Simulation summary

| Formula | Space group | Functional | Hf quadrupolar coupling magnitude [MHz] | Position of the highest-frequency peak in the hafnium NQR spectrum [MHz] |
|---|---|---|---|---|
| MgSc3Hf2N6 | C2/m | DFT-r2SCAN | 247 | 51.5 |